B2 CdY, r2SCAN structure
functional: PBEsol
mean Fermi velocity: 4.06 ×10⁵ m/s

amorphous SiO2 with 4.1 OH per nm², reaction O-H* + HfCp(NMe2)3 → O-Hf(C5H5)(NMe2)2* + HNMe2 (HfCp(NMe2)3 = (cyclopentadienyl)tris(dimethylamido)hafnium) at a full inhibitor layer of trimethoxy(propyl)silane (bound by Si(nPr)(OMe)3 + H* → SiC5H13O2* + CH4O; 2.8 per nm²), less one molecule per cell,, 1.45 nm² cell, gas at 10 Pa
functional: transition-state theory on HSE06-D3(BJ)//r2SCAN+rVV10
remark: not checked against measurements; from a constrained structure, not a true saddle; one patch of a glass that a learned potential made; the slab has a lower form; the top may be a constrained point on the way into the layer; with estimated vibrations
Arrhenius activation energy of the reaction from the adsorbed state (250 °C): 1.29 eV
log10 of the rate constant of the reaction from the adsorbed state in s⁻¹ (250 °C): -2.2
log10 of the reaction probability per collision (250 °C): -13.2

amorphous ternary oxide containing indium and gallium in a mole ratio of 2 to 1, O atom (bonded to 4 In; 3.70 Å from the defect) at an O vacancy (charge +2; the missing O was bonded to 3 In and 1 Ga; nearest metals Ga at 2.1 Å, In at 2.4 Å, In at 2.6 Å, Ga at 3.2 Å and In at 3.3 Å)
functional: HSE06 on r2SCAN geometries
remark: such values missed their lab check; a learned potential made the glass
quadrupole coupling C_Q of ¹⁷O: 3.11 MHz

tetragonal CaAl₄ (No. 139), random distribution of calcium vacancies, 6.0 per 100 lattice sites, or 30% of the Ca sites, atoms at rest, averaged over directions
functional: LDA + Kubo-Greenwood on PBEsol geometries
remark: not checked against measurements; the extrapolation to zero broadening is over 20% unsure; may be somewhat high, as the method gives the perfect crystal a resistivity too; a cell changed shape, which a film might not allow
residual resistivity: 17.7 μΩ cm
residual resistivity per defect concentration: 2.9 μΩ cm per % of sites